Relaxed structures from a DFT study of CH3 adsorbed on Si-terminated tetragonal WSi2(112) precovered with 16.9 F per nm²

They can include metastable forms and reference structures, such as a clean host or a free molecule. Learned potentials proposed many of the starting structures, and made any amorphous part.

A slab (F21Si60W24), relaxed in rev-vdW-DF2 with the first 48 atoms held:
105
Lattice="12.8777 0 0 -3.2607 9.6582 0 0 0 25" pbc="T T F"
Si 3.079 3.092 6
Si 9.518 3.092 6
Si -0.154 6.311 6
Si 6.285 6.311 6
Si 3.051 9.531 6
Si 9.49 9.531 6
Si 5.51 2.3 6.67
Si 11.949 2.3 6.67
Si 2.276 5.519 6.67
Si 8.715 5.519 6.67
Si -0.957 8.739 6.67
Si 5.482 8.739 6.67
W 1.479 1.485 7.322
W 7.918 1.485 7.322
W 4.685 4.705 7.322
W 11.124 4.705 7.322
W 1.451 7.924 7.322
W 7.89 7.924 7.322
Si 3.887 0.671 7.973
Si 10.326 0.671 7.973
Si 0.654 3.89 7.973
Si 7.093 3.89 7.973
Si 3.86 7.109 7.973
Si 10.299 7.109 7.973
Si 3.085 3.098 8.643
Si 9.524 3.098 8.643
Si -0.148 6.317 8.643
Si 6.29 6.317 8.643
Si 3.057 9.537 8.643
Si 9.496 9.537 8.643
W 5.493 2.283 9.294
W 11.932 2.283 9.294
W 2.26 5.503 9.294
W 8.699 5.503 9.294
W -0.973 8.722 9.294
W 5.465 8.722 9.294
Si 1.462 1.468 9.946
Si 7.901 1.468 9.946
Si 4.668 4.688 9.946
Si 11.107 4.688 9.946
Si 1.435 7.907 9.946
Si 7.874 7.907 9.946
Si 3.893 0.676 10.616
Si 10.332 0.676 10.616
Si 0.66 3.896 10.616
Si 7.099 3.896 10.616
Si 3.866 7.115 10.616
Si 10.304 7.115 10.616
W 9.505 3.078 11.232
W -0.162 6.296 11.238
W 6.263 6.303 11.215
W 3.036 9.52 11.233
W 9.468 9.51 11.235
W 3.068 3.08 11.251
Si 5.412 8.745 11.905
Si 8.725 5.434 12.041
Si -1.031 8.674 11.969
Si 5.455 2.257 12.078
Si 11.883 2.25 12.067
Si 2.242 5.47 12.054
Si 1.45 1.484 12.447
Si 7.913 1.509 12.474
Si 4.712 4.734 12.541
Si 11.161 4.711 12.51
Si 1.454 7.928 12.47
Si 7.869 7.874 12.583
W 3.856 0.641 13.246
W 10.288 0.65 13.215
W 10.316 7.128 13.218
W 3.864 7.205 13.159
W 0.722 3.897 13.267
W 7.145 3.924 13.257
Si 6.192 6.261 13.732
Si -0.634 5.826 14.372
Si 2.508 8.925 14.426
Si 2.416 2.258 14.452
Si 8.863 2.419 14.471
Si 5.689 8.608 14.516
Si 8.968 8.986 14.471
Si -0.851 8.596 14.62
F 3.046 6.285 15.018
F 0.408 7.105 14.968
F 0.36 0.533 15.07
Si 5.093 1.677 15.088
Si 11.324 1.904 15.072
F -0.253 2.955 15.058
F 5.929 3.125 15.054
F 10.289 3.397 15.102
Si 2.168 4.858 15.102
F 9.316 6.119 15.076
F 6.61 0.773 15.156
F 3.595 4.013 15.334
Si 8.015 5.14 15.422
F -1.117 5.398 15.85
F 8.466 8.414 15.896
F 8.487 1.97 15.973
F 2.069 2.095 16.014
F 2.205 8.487 15.953
F 5.475 8.561 16.102
F 6.915 6.088 16.154
F -1.035 8.745 16.204
F 4.73 1.65 16.628
F 11.275 1.577 16.618
F 1.6 4.972 16.577
F 8.551 4.403 16.725

A slab (F21Si60W24), relaxed in rev-vdW-DF2 with the first 48 atoms held:
105
Lattice="12.8777 0 0 -3.2607 9.6582 0 0 0 25" pbc="T T F"
Si 3.079 3.092 6
Si 9.518 3.092 6
Si -0.154 6.311 6
Si 6.285 6.311 6
Si 3.051 9.531 6
Si 9.49 9.531 6
Si 5.51 2.3 6.67
Si 11.949 2.3 6.67
Si 2.276 5.519 6.67
Si 8.715 5.519 6.67
Si -0.957 8.739 6.67
Si 5.482 8.739 6.67
W 1.479 1.485 7.322
W 7.918 1.485 7.322
W 4.685 4.705 7.322
W 11.124 4.705 7.322
W 1.451 7.924 7.322
W 7.89 7.924 7.322
Si 3.887 0.671 7.973
Si 10.326 0.671 7.973
Si 0.654 3.89 7.973
Si 7.093 3.89 7.973
Si 3.86 7.109 7.973
Si 10.299 7.109 7.973
Si 3.085 3.098 8.643
Si 9.524 3.098 8.643
Si -0.148 6.317 8.643
Si 6.29 6.317 8.643
Si 3.057 9.537 8.643
Si 9.496 9.537 8.643
W 5.493 2.283 9.294
W 11.932 2.283 9.294
W 2.26 5.503 9.294
W 8.699 5.503 9.294
W -0.973 8.722 9.294
W 5.465 8.722 9.294
Si 1.462 1.468 9.946
Si 7.901 1.468 9.946
Si 4.668 4.688 9.946
Si 11.107 4.688 9.946
Si 1.435 7.907 9.946
Si 7.874 7.907 9.946
Si 3.893 0.676 10.616
Si 10.332 0.676 10.616
Si 0.66 3.896 10.616
Si 7.099 3.896 10.616
Si 3.866 7.115 10.616
Si 10.304 7.115 10.616
W 9.508 3.075 11.224
W -0.164 6.3 11.24
W 6.26 6.304 11.214
W 3.039 9.52 11.24
W 9.47 9.507 11.241
W 3.063 3.079 11.258
Si 5.411 8.754 11.901
Si 8.727 5.424 12.039
Si -1.03 8.676 11.963
Si 11.881 2.249 12.064
Si 5.464 2.254 12.072
Si 2.238 5.471 12.051
Si 1.439 1.481 12.454
Si 7.929 1.531 12.511
Si 4.705 4.728 12.536
Si 11.156 4.71 12.513
Si 1.453 7.928 12.47
Si 7.852 7.859 12.542
W 3.858 0.646 13.245
W 10.302 0.635 13.22
W 7.127 3.93 13.244
W 10.312 7.135 13.222
W 3.867 7.214 13.165
W 0.707 3.911 13.271
Si 6.167 6.241 13.738
Si 2.424 2.283 14.431
Si -0.651 5.831 14.388
Si 2.509 8.943 14.418
Si 8.982 2.489 14.47
Si 5.629 8.652 14.51
Si 8.9 8.874 14.457
Si -0.831 8.591 14.602
F 10.156 3.615 14.883
F 5.925 3.141 15.047
F 3.033 6.294 15.02
F 0.372 7.152 15.011
Si 5.102 1.688 15.084
Si 11.534 1.67 15.096
F -0.329 3 15.053
Si 2.151 4.869 15.103
F 9.307 6.131 15.076
F 6.62 0.799 15.159
F 0.131 0.643 15.262
F 3.577 4.017 15.335
Si 8.025 5.119 15.415
F 8.539 2.017 15.943
F -1.127 5.42 15.869
F 8.419 8.361 15.914
F 2.215 8.506 15.947
F 2.045 2.094 15.987
F 6.89 6.083 16.093
F 5.44 8.583 16.099
F -1.128 8.815 16.162
F 4.724 1.665 16.621
F 11.167 1.676 16.635
F 1.59 4.982 16.581
F 8.527 4.435 16.758

A slab (F21Si60W24), relaxed in rev-vdW-DF2 with the first 48 atoms held:
105
Lattice="12.8777 0 0 -3.2607 9.6582 0 0 0 25" pbc="T T F"
Si 3.079 3.092 6
Si 9.518 3.092 6
Si -0.154 6.311 6
Si 6.285 6.311 6
Si 3.051 9.531 6
Si 9.49 9.531 6
Si 5.51 2.3 6.67
Si 11.949 2.3 6.67
Si 2.276 5.519 6.67
Si 8.715 5.519 6.67
Si -0.957 8.739 6.67
Si 5.482 8.739 6.67
W 1.479 1.485 7.322
W 7.918 1.485 7.322
W 4.685 4.705 7.322
W 11.124 4.705 7.322
W 1.451 7.924 7.322
W 7.89 7.924 7.322
Si 3.887 0.671 7.973
Si 10.326 0.671 7.973
Si 0.654 3.89 7.973
Si 7.093 3.89 7.973
Si 3.86 7.109 7.973
Si 10.299 7.109 7.973
Si 3.085 3.098 8.643
Si 9.524 3.098 8.643
Si -0.148 6.317 8.643
Si 6.29 6.317 8.643
Si 3.057 9.537 8.643
Si 9.496 9.537 8.643
W 5.493 2.283 9.294
W 11.932 2.283 9.294
W 2.26 5.503 9.294
W 8.699 5.503 9.294
W -0.973 8.722 9.294
W 5.465 8.722 9.294
Si 1.462 1.468 9.946
Si 7.901 1.468 9.946
Si 4.668 4.688 9.946
Si 11.107 4.688 9.946
Si 1.435 7.907 9.946
Si 7.874 7.907 9.946
Si 3.893 0.676 10.616
Si 10.332 0.676 10.616
Si 0.66 3.896 10.616
Si 7.099 3.896 10.616
Si 3.866 7.115 10.616
Si 10.304 7.115 10.616
W 3.066 3.066 11.206
W 9.496 3.071 11.199
W -0.192 6.293 11.222
W 9.482 9.524 11.244
W 6.262 6.292 11.259
W 3.044 9.506 11.257
Si 5.524 2.223 11.994
Si 11.95 2.264 12.01
Si 2.241 5.477 11.961
Si 8.654 5.514 11.994
Si -1.016 8.76 11.997
Si 5.431 8.695 12.065
Si 1.496 1.504 12.538
Si 7.961 1.491 12.543
Si 7.882 7.93 12.486
Si 4.621 4.619 12.571
Si 1.381 7.84 12.572
Si 11.085 4.665 12.718
W 3.973 0.718 13.234
W 10.407 0.726 13.244
W 0.688 3.928 13.2
W 7.119 3.912 13.195
W 10.316 7.162 13.189
W 3.884 7.103 13.252
Si 2.95 3.018 13.75
Si 9.463 3.083 13.705
Si -0.185 6.326 13.745
Si 8.945 9.019 14.341
Si 5.669 5.71 14.378
Si 2.419 8.9 14.367
Si -1.511 8.435 15.04
F 6.347 2.763 15.063
F -0.237 2.89 15.081
Si 8.167 5.168 15.057
F 9.596 6.011 15.083
Si 4.862 8.45 15.095
F 6.276 9.318 15.091
F -0.177 9.411 15.12
F 0.803 0.29 15.153
F 2.837 5.978 15.18
F 7.19 6.609 15.219
F 7.245 0.253 15.253
Si 4.931 1.918 15.32
Si 11.245 2.018 15.361
Si 1.473 5.066 15.405
F 2.041 8.364 15.844
F 8.614 8.467 15.83
F 5.271 5.255 15.874
F 3.993 3.062 15.979
F 10.354 3.168 16.104
F 0.519 6.055 16.267
F 8.095 4.63 16.544
F -1.573 7.918 16.534
F 1.791 4.021 16.565
F 4.874 7.937 16.596
F 5.265 1.133 16.666
F 11.636 1.199 16.671

A slab (F21Si60W24), relaxed in rev-vdW-DF2 with the first 48 atoms held:
105
Lattice="12.8777 0 0 -3.2607 9.6582 0 0 0 25" pbc="T T F"
Si 3.079 3.092 6
Si 9.518 3.092 6
Si -0.154 6.311 6
Si 6.285 6.311 6
Si 3.051 9.531 6
Si 9.49 9.531 6
Si 5.51 2.3 6.67
Si 11.949 2.3 6.67
Si 2.276 5.519 6.67
Si 8.715 5.519 6.67
Si -0.957 8.739 6.67
Si 5.482 8.739 6.67
W 1.479 1.485 7.322
W 7.918 1.485 7.322
W 4.685 4.705 7.322
W 11.124 4.705 7.322
W 1.451 7.924 7.322
W 7.89 7.924 7.322
Si 3.887 0.671 7.973
Si 10.326 0.671 7.973
Si 0.654 3.89 7.973
Si 7.093 3.89 7.973
Si 3.86 7.109 7.973
Si 10.299 7.109 7.973
Si 3.085 3.098 8.643
Si 9.524 3.098 8.643
Si -0.148 6.317 8.643
Si 6.29 6.317 8.643
Si 3.057 9.537 8.643
Si 9.496 9.537 8.643
W 5.493 2.283 9.294
W 11.932 2.283 9.294
W 2.26 5.503 9.294
W 8.699 5.503 9.294
W -0.973 8.722 9.294
W 5.465 8.722 9.294
Si 1.462 1.468 9.946
Si 7.901 1.468 9.946
Si 4.668 4.688 9.946
Si 11.107 4.688 9.946
Si 1.435 7.907 9.946
Si 7.874 7.907 9.946
Si 3.893 0.676 10.616
Si 10.332 0.676 10.616
Si 0.66 3.896 10.616
Si 7.099 3.896 10.616
Si 3.866 7.115 10.616
Si 10.304 7.115 10.616
W 9.489 3.072 11.193
W 6.272 6.297 11.23
W 3.032 9.52 11.235
W 9.477 9.522 11.208
W 3.086 3.081 11.298
W -0.174 6.288 11.271
Si 5.518 2.217 12.033
Si 11.923 2.259 12.014
Si 2.255 5.459 12.038
Si 8.638 5.518 11.997
Si -1.036 8.711 11.989
Si 5.451 8.71 12.056
Si 1.43 1.417 12.509
Si 4.681 4.724 12.504
Si 1.429 7.858 12.492
Si 7.91 7.967 12.526
Si 7.952 1.491 12.551
Si 11.063 4.673 12.714
W 3.934 0.645 13.228
W 10.38 0.717 13.233
W 0.678 3.878 13.233
W 7.105 3.938 13.205
W 10.274 7.136 13.154
W 3.908 7.168 13.219
Si 9.443 3.073 13.713
Si 2.795 2.816 13.818
Si -0.091 6.231 13.801
Si 5.577 5.748 14.44
Si 9.119 9.099 14.367
Si 2.282 8.701 14.466
F 0.608 0.624 14.793
Si -1.174 7.938 14.985
Si 4.95 1.893 15.089
F 6.369 2.744 15.082
F -0.49 3.027 15.085
Si 8.114 5.232 15.074
F 9.574 6.017 15.074
Si 4.796 8.501 15.134
F 6.257 9.301 15.073
F -0.355 9.387 15.075
F 3.946 3.357 15.201
F 7.192 6.68 15.225
F 7.218 0.267 15.44
Si 11.166 1.927 15.407
Si 1.34 4.669 15.655
F 2.561 5.705 15.773
F 8.774 8.529 15.841
F 5.306 5.279 15.961
F 1.882 8.369 15.993
F 10.067 2.891 16.143
F 0.142 5.316 16.509
F -1.399 7.665 16.529
F 4.835 1.469 16.609
F 1.742 3.423 16.585
F 8.063 4.683 16.558
F 4.879 7.906 16.605
F 11.722 1.23 16.724

A slab (CF21H3Si60W24), relaxed in rev-vdW-DF2 with the first 48 atoms held:
109
Lattice="12.8777 0 0 -3.2607 9.6582 0 0 0 25" pbc="T T F"
Si 3.079 3.092 6
Si 9.518 3.092 6
Si -0.154 6.311 6
Si 6.285 6.311 6
Si 3.051 9.531 6
Si 9.49 9.531 6
Si 5.51 2.3 6.67
Si 11.949 2.3 6.67
Si 2.276 5.519 6.67
Si 8.715 5.519 6.67
Si -0.957 8.739 6.67
Si 5.482 8.739 6.67
W 1.479 1.485 7.322
W 7.918 1.485 7.322
W 4.685 4.705 7.322
W 11.124 4.705 7.322
W 1.451 7.924 7.322
W 7.89 7.924 7.322
Si 3.887 0.671 7.973
Si 10.326 0.671 7.973
Si 0.654 3.89 7.973
Si 7.093 3.89 7.973
Si 3.86 7.109 7.973
Si 10.299 7.109 7.973
Si 3.085 3.098 8.643
Si 9.524 3.098 8.643
Si -0.148 6.317 8.643
Si 6.29 6.317 8.643
Si 3.057 9.537 8.643
Si 9.496 9.537 8.643
W 5.493 2.283 9.294
W 11.932 2.283 9.294
W 2.26 5.503 9.294
W 8.699 5.503 9.294
W -0.973 8.722 9.294
W 5.465 8.722 9.294
Si 1.462 1.468 9.946
Si 7.901 1.468 9.946
Si 4.668 4.688 9.946
Si 11.107 4.688 9.946
Si 1.435 7.907 9.946
Si 7.874 7.907 9.946
Si 3.893 0.676 10.616
Si 10.332 0.676 10.616
Si 0.66 3.896 10.616
Si 7.099 3.896 10.616
Si 3.866 7.115 10.616
Si 10.304 7.115 10.616
W 3.055 3.062 11.243
W 9.498 3.086 11.239
W -0.171 6.291 11.239
W 3.035 9.515 11.24
W 9.467 9.517 11.216
W 6.281 6.295 11.266
Si 11.876 2.308 11.896
Si -0.956 8.634 12.022
Si 5.444 8.698 12.039
Si 5.429 2.225 12.058
Si 2.21 5.462 12.051
Si 8.674 5.495 12.058
Si 1.446 1.405 12.505
Si 7.897 1.48 12.485
Si 4.661 4.686 12.474
Si 11.11 4.713 12.471
Si 1.48 7.935 12.516
Si 7.913 7.955 12.543
W 10.342 0.747 13.136
W 0.623 3.862 13.227
W 7.121 3.908 13.232
W 3.903 7.124 13.226
W 3.851 0.664 13.265
W 10.352 7.138 13.26
Si 9.42 9.491 13.739
Si 9.04 2.501 14.325
Si 5.76 5.721 14.3
Si -0.793 5.657 14.432
Si 2.57 9.028 14.397
Si 12.13 2.132 14.503
Si 2.285 2.452 14.464
F 6.97 0.466 14.958
F 2.992 6.043 14.982
Si 5.273 8.186 15.042
F 6.29 9.509 15.047
Si 4.826 1.976 15.111
F 6.197 2.907 15.061
Si 8.396 4.919 15.087
F 9.144 6.402 15.115
F 0.629 6.656 15.053
F -0.412 9.308 15.111
F 9.882 4.048 15.176
Si 1.598 5.119 15.156
F 6.735 7.2 15.155
F 3.806 3.396 15.279
Si -1.705 8.312 15.454
F 5.337 5.325 15.821
F 8.665 2.106 15.852
F 2.091 8.515 15.857
F 1.899 1.953 15.961
F -1.114 5.211 15.962
F 11.906 2.119 16.097
F -2.819 9.209 16.226
F 4.833 1.538 16.635
F 7.939 4.839 16.603
F 4.851 8.152 16.57
F -1.117 7.593 16.752
C 1.64 4.823 16.983
H 0.874 4.102 17.291
H 2.63 4.458 17.29
H 1.452 5.788 17.479

A slab (CF21H3Si60W24), relaxed in rev-vdW-DF2 with the first 48 atoms held:
109
Lattice="12.8777 0 0 -3.2607 9.6582 0 0 0 25" pbc="T T F"
Si 3.079 3.092 6
Si 9.518 3.092 6
Si -0.154 6.311 6
Si 6.285 6.311 6
Si 3.051 9.531 6
Si 9.49 9.531 6
Si 5.51 2.3 6.67
Si 11.949 2.3 6.67
Si 2.276 5.519 6.67
Si 8.715 5.519 6.67
Si -0.957 8.739 6.67
Si 5.482 8.739 6.67
W 1.479 1.485 7.322
W 7.918 1.485 7.322
W 4.685 4.705 7.322
W 11.124 4.705 7.322
W 1.451 7.924 7.322
W 7.89 7.924 7.322
Si 3.887 0.671 7.973
Si 10.326 0.671 7.973
Si 0.654 3.89 7.973
Si 7.093 3.89 7.973
Si 3.86 7.109 7.973
Si 10.299 7.109 7.973
Si 3.085 3.098 8.643
Si 9.524 3.098 8.643
Si -0.148 6.317 8.643
Si 6.29 6.317 8.643
Si 3.057 9.537 8.643
Si 9.496 9.537 8.643
W 5.493 2.283 9.294
W 11.932 2.283 9.294
W 2.26 5.503 9.294
W 8.699 5.503 9.294
W -0.973 8.722 9.294
W 5.465 8.722 9.294
Si 1.462 1.468 9.946
Si 7.901 1.468 9.946
Si 4.668 4.688 9.946
Si 11.107 4.688 9.946
Si 1.435 7.907 9.946
Si 7.874 7.907 9.946
Si 3.893 0.676 10.616
Si 10.332 0.676 10.616
Si 0.66 3.896 10.616
Si 7.099 3.896 10.616
Si 3.866 7.115 10.616
Si 10.304 7.115 10.616
W 3.058 3.062 11.246
W 9.499 3.083 11.241
W -0.173 6.289 11.236
W 9.472 9.515 11.215
W 6.281 6.299 11.251
W 3.028 9.517 11.254
Si 11.874 2.305 11.895
Si 2.228 5.442 12.049
Si -0.964 8.639 12.013
Si 5.443 8.695 12.041
Si 5.427 2.246 12.058
Si 8.667 5.495 12.067
Si 1.442 1.402 12.492
Si 7.898 1.485 12.487
Si 4.7 4.714 12.513
Si 11.11 4.71 12.469
Si 1.454 7.899 12.481
Si 7.915 7.948 12.55
W 10.35 0.734 13.136
W 0.625 3.856 13.225
W 7.122 3.902 13.233
W 3.881 7.134 13.224
W 3.859 0.673 13.268
W 10.362 7.134 13.261
Si 9.422 9.48 13.74
Si 9.06 2.505 14.322
Si 5.838 5.857 14.344
Si -0.78 5.651 14.427
Si 2.447 8.975 14.352
Si 12.124 2.124 14.502
Si 2.255 2.43 14.457
F 6.93 7.012 14.935
F 3.006 6.021 14.98
Si 4.958 8.474 15.036
F 6.346 9.402 15.039
F 7.18 0.256 15.132
Si 4.802 2.016 15.112
F 6.231 2.851 15.06
F 9.892 3.999 15.14
Si 8.4 4.933 15.085
F 9.268 6.352 15.133
F 0.642 6.639 15.066
F -0.415 9.322 15.116
Si 1.61 5.102 15.157
F 3.847 3.426 15.305
Si -1.698 8.31 15.452
F 8.694 2.073 15.846
F 5.367 5.364 15.818
F 2.057 8.524 15.862
F 1.913 1.956 15.971
F -1.121 5.2 15.951
F 11.915 2.113 16.097
F -2.813 9.2 16.228
F 4.834 1.517 16.619
F 7.989 4.829 16.612
F 4.903 8.072 16.569
F -1.104 7.588 16.745
C 1.643 4.806 16.984
H 0.873 4.087 17.287
H 2.63 4.44 17.297
H 1.451 5.772 17.477

A slab (CF21H3Si60W24), relaxed in rev-vdW-DF2 with the first 48 atoms held:
109
Lattice="12.8777 0 0 -3.2607 9.6582 0 0 0 25" pbc="T T F"
Si 3.079 3.092 6
Si 9.518 3.092 6
Si -0.154 6.311 6
Si 6.285 6.311 6
Si 3.051 9.531 6
Si 9.49 9.531 6
Si 5.51 2.3 6.67
Si 11.949 2.3 6.67
Si 2.276 5.519 6.67
Si 8.715 5.519 6.67
Si -0.957 8.739 6.67
Si 5.482 8.739 6.67
W 1.479 1.485 7.322
W 7.918 1.485 7.322
W 4.685 4.705 7.322
W 11.124 4.705 7.322
W 1.451 7.924 7.322
W 7.89 7.924 7.322
Si 3.887 0.671 7.973
Si 10.326 0.671 7.973
Si 0.654 3.89 7.973
Si 7.093 3.89 7.973
Si 3.86 7.109 7.973
Si 10.299 7.109 7.973
Si 3.085 3.098 8.643
Si 9.524 3.098 8.643
Si -0.148 6.317 8.643
Si 6.29 6.317 8.643
Si 3.057 9.537 8.643
Si 9.496 9.537 8.643
W 5.493 2.283 9.294
W 11.932 2.283 9.294
W 2.26 5.503 9.294
W 8.699 5.503 9.294
W -0.973 8.722 9.294
W 5.465 8.722 9.294
Si 1.462 1.468 9.946
Si 7.901 1.468 9.946
Si 4.668 4.688 9.946
Si 11.107 4.688 9.946
Si 1.435 7.907 9.946
Si 7.874 7.907 9.946
Si 3.893 0.676 10.616
Si 10.332 0.676 10.616
Si 0.66 3.896 10.616
Si 7.099 3.896 10.616
Si 3.866 7.115 10.616
Si 10.304 7.115 10.616
W 3.062 3.067 11.236
W 9.5 3.084 11.247
W -0.174 6.294 11.233
W 3.037 9.51 11.242
W 9.478 9.522 11.232
W 6.267 6.298 11.253
Si 5.446 2.228 12.048
Si 11.894 2.261 11.953
Si 8.678 5.486 12.04
Si -1.013 8.682 11.954
Si 5.443 8.69 12.044
Si 2.204 5.436 12.062
Si 1.461 7.908 12.446
Si 1.486 1.492 12.455
Si 7.902 1.483 12.481
Si 4.661 4.694 12.466
Si 11.121 4.72 12.507
Si 7.898 7.945 12.504
W 10.36 0.726 13.182
W 7.112 3.928 13.224
W 3.862 7.14 13.242
W 10.324 7.167 13.201
W 3.859 0.628 13.256
W 0.614 3.85 13.253
Si 9.026 2.516 14.306
Si 5.723 5.702 14.318
Si 9.02 9.091 14.334
Si -0.7 5.755 14.421
Si 2.419 8.862 14.435
Si 2.449 2.322 14.515
Si 12.038 2.209 14.594
Si -0.855 8.586 14.586
F 0.357 7.094 14.941
F 0.342 0.788 15.02
F 6.051 3.009 15.021
F 2.832 6.145 14.984
F 6.104 9.524 15.049
Si 5.154 1.61 15.088
F 3.419 3.78 15.116
Si 8.436 4.941 15.061
F 9.272 6.369 15.055
Si 5.22 8.128 15.067
F 6.649 0.671 15.189
F 9.902 4.043 15.178
Si 1.863 4.773 15.187
F 6.678 7.172 15.17
F 8.599 2.134 15.827
F 5.263 5.321 15.83
F 8.576 8.686 15.839
F -1.145 5.498 15.96
F 2.089 8.446 15.967
F 2.106 2.012 16.07
F 11.716 2.422 16.157
F -1.11 8.757 16.162
F 4.786 1.645 16.63
F 7.952 4.914 16.57
F 4.779 8.111 16.59
C 1.581 4.859 17.011
H 0.878 4.082 17.339
H 1.175 5.845 17.277
H 2.547 4.722 17.52

A slab (CF21H3Si60W24), relaxed in rev-vdW-DF2 with the first 48 atoms held:
109
Lattice="12.8777 0 0 -3.2607 9.6582 0 0 0 25" pbc="T T F"
Si 3.079 3.092 6
Si 9.518 3.092 6
Si -0.154 6.311 6
Si 6.285 6.311 6
Si 3.051 9.531 6
Si 9.49 9.531 6
Si 5.51 2.3 6.67
Si 11.949 2.3 6.67
Si 2.276 5.519 6.67
Si 8.715 5.519 6.67
Si -0.957 8.739 6.67
Si 5.482 8.739 6.67
W 1.479 1.485 7.322
W 7.918 1.485 7.322
W 4.685 4.705 7.322
W 11.124 4.705 7.322
W 1.451 7.924 7.322
W 7.89 7.924 7.322
Si 3.887 0.671 7.973
Si 10.326 0.671 7.973
Si 0.654 3.89 7.973
Si 7.093 3.89 7.973
Si 3.86 7.109 7.973
Si 10.299 7.109 7.973
Si 3.085 3.098 8.643
Si 9.524 3.098 8.643
Si -0.148 6.317 8.643
Si 6.29 6.317 8.643
Si 3.057 9.537 8.643
Si 9.496 9.537 8.643
W 5.493 2.283 9.294
W 11.932 2.283 9.294
W 2.26 5.503 9.294
W 8.699 5.503 9.294
W -0.973 8.722 9.294
W 5.465 8.722 9.294
Si 1.462 1.468 9.946
Si 7.901 1.468 9.946
Si 4.668 4.688 9.946
Si 11.107 4.688 9.946
Si 1.435 7.907 9.946
Si 7.874 7.907 9.946
Si 3.893 0.676 10.616
Si 10.332 0.676 10.616
Si 0.66 3.896 10.616
Si 7.099 3.896 10.616
Si 3.866 7.115 10.616
Si 10.304 7.115 10.616
W 3.059 3.062 11.241
W 9.495 3.086 11.244
W -0.173 6.293 11.232
W 9.468 9.518 11.216
W 6.278 6.297 11.264
W 3.035 9.511 11.252
Si 11.882 2.307 11.899
Si -0.973 8.649 12.016
Si 5.455 8.702 12.03
Si 5.433 2.221 12.054
Si 2.211 5.453 12.054
Si 8.678 5.499 12.054
Si 7.894 1.481 12.487
Si 4.653 4.678 12.462
Si 11.118 4.716 12.475
Si 1.45 7.909 12.48
Si 7.913 7.957 12.548
Si 1.45 1.431 12.566
W 10.341 0.751 13.136
W 0.62 3.862 13.216
W 7.115 3.923 13.226
W 3.914 7.143 13.238
W 3.869 0.647 13.261
W 10.351 7.142 13.256
Si 9.419 9.495 13.738
Si 9.047 2.529 14.304
Si 5.717 5.684 14.292
Si -0.785 5.653 14.44
Si 2.51 8.896 14.371
Si -0.708 2.132 14.508
Si 2.471 2.546 14.473
F 2.973 6.099 14.99
F 0.606 6.643 15.034
F 6.207 9.562 15.036
Si 5.173 1.665 15.096
F 6.126 3.017 15.069
F 3.612 3.617 15.1
Si 8.387 4.94 15.08
F 9.152 6.412 15.113
Si 5.333 8.144 15.061
F -0.417 9.328 15.099
F 6.67 0.679 15.178
F 9.874 4.053 15.163
Si 1.631 5.09 15.158
F 6.786 7.288 15.259
Si -1.701 8.323 15.447
F 8.632 2.131 15.825
F 5.332 5.369 15.837
F 1.954 1.969 15.904
F 2.059 8.458 15.867
F -1.123 5.206 15.965
F 11.932 2.112 16.099
F -2.818 9.215 16.219
F 4.784 1.612 16.632
F 7.936 4.852 16.597
F 4.793 8.189 16.554
F -1.106 7.606 16.744
C 1.629 4.84 16.991
H 0.904 4.071 17.285
H 2.631 4.541 17.326
H 1.357 5.795 17.467

A slab (F21Si60W24), relaxed in rev-vdW-DF2 with the first 48 atoms held:
105
Lattice="12.8777 0 0 -3.2607 9.6582 0 0 0 25" pbc="T T F"
Si 3.079 3.092 6
Si 9.518 3.092 6
Si -0.154 6.311 6
Si 6.285 6.311 6
Si 3.051 9.531 6
Si 9.49 9.531 6
Si 5.51 2.3 6.67
Si 11.949 2.3 6.67
Si 2.276 5.519 6.67
Si 8.715 5.519 6.67
Si -0.957 8.739 6.67
Si 5.482 8.739 6.67
W 1.479 1.485 7.322
W 7.918 1.485 7.322
W 4.685 4.705 7.322
W 11.124 4.705 7.322
W 1.451 7.924 7.322
W 7.89 7.924 7.322
Si 3.887 0.671 7.973
Si 10.326 0.671 7.973
Si 0.654 3.89 7.973
Si 7.093 3.89 7.973
Si 3.86 7.109 7.973
Si 10.299 7.109 7.973
Si 3.085 3.098 8.643
Si 9.524 3.098 8.643
Si -0.148 6.317 8.643
Si 6.29 6.317 8.643
Si 3.057 9.537 8.643
Si 9.496 9.537 8.643
W 5.493 2.283 9.294
W 11.932 2.283 9.294
W 2.26 5.503 9.294
W 8.699 5.503 9.294
W -0.973 8.722 9.294
W 5.465 8.722 9.294
Si 1.462 1.468 9.946
Si 7.901 1.468 9.946
Si 4.668 4.688 9.946
Si 11.107 4.688 9.946
Si 1.435 7.907 9.946
Si 7.874 7.907 9.946
Si 3.893 0.676 10.616
Si 10.332 0.676 10.616
Si 0.66 3.896 10.616
Si 7.099 3.896 10.616
Si 3.866 7.115 10.616
Si 10.304 7.115 10.616
W 3.068 3.076 11.223
W 9.502 3.089 11.24
W -0.167 6.302 11.223
W 6.274 6.297 11.235
W 3.037 9.514 11.234
W 9.483 9.526 11.226
Si 11.907 2.273 11.958
Si 2.21 5.459 11.973
Si -1.017 8.683 11.979
Si 5.439 2.216 12.079
Si 8.672 5.484 12.063
Si 5.437 8.679 12.061
Si 4.699 4.699 12.448
Si 1.516 1.498 12.481
Si 7.91 1.495 12.482
Si 11.133 4.742 12.514
Si 1.463 7.933 12.454
Si 7.907 7.954 12.504
W 10.368 0.735 13.177
W 0.642 3.883 13.199
W 7.096 3.929 13.246
W 10.319 7.165 13.208
W 3.847 0.62 13.265
W 3.836 7.079 13.252
Si 9.037 2.51 14.329
Si 9.023 9.104 14.346
Si 5.641 5.661 14.441
Si 2.424 2.499 14.533
Si -0.644 5.706 14.471
Si 2.394 8.715 14.544
Si 12.097 2.232 14.598
Si 2.379 5.323 14.582
Si -0.87 8.588 14.617
F 3.538 3.857 14.942
F 0.362 0.807 15.037
F 6.072 2.947 15.019
F 0.305 7.134 14.993
F 6.07 9.478 14.997
Si 5.146 1.557 15.111
Si 8.428 4.94 15.083
F 9.279 6.361 15.064
Si 5.155 8.093 15.072
F 6.629 0.596 15.192
F 9.897 4.028 15.173
F 6.631 7.128 15.184
F 8.589 2.106 15.833
F 8.555 8.692 15.837
F 5.292 5.243 15.962
F -1.091 5.427 15.991
F 2.108 2.224 16.085
F 11.731 2.452 16.142
F 2.112 5.538 16.147
F 2.046 8.418 16.087
F -1.157 8.803 16.179
F 7.977 4.909 16.598
F 4.767 8.138 16.605
F 4.787 1.62 16.65
